r2SCAN+rVV10 run on trigonal W3NbS5Te3 in P3m1, Te-site Cl (site 1 of 3), 1 in every 12 substituted (remark: doubtful: the cells may differ in a second way, such as a distortion that only some of them made, so their differences needn't come from the stated change) finished: substitutional energy = -0.7 eV
DFT (r2SCAN) run on monoclinic Al8Mo3 in C2/m, Al-site Pb (site 4 of 4), 1 in every 24 substituted finished: substitutional energy = 3.2 eV